## Ti-Nb-Zn compound Ti<sub>3</sub>NbZn<sub>2</sub> [P4/mmm, No. 123]
HSE06 hybrid DFT results
lowest ω<sub>opt</sub>(Γ) (< 0 if imaginary): 110.8 cm^-1